Computed values

According to DFT (r2SCAN), BaZnAlGe2 (space group I-4m2) has a states at the Fermi level of 0.33 per eV per atom. As measured, Sc2O3 (Ia-3) has a refractive index of 1.88 (at 550 nm) and an electronic permittivity of 4 (from n squared). At the r²SCAN shifted to the HSE06 gap level, rhombohedral Sc2O3 (space group #148) shows a refractive index at long wavelengths of 1.96, an electronic permittivity of 3.86, a refractive index at 589 nm of 2.00, a birefringence at long wavelengths of 0.081, a birefringence at 589 nm of 0.086 and a Abbe number of 39.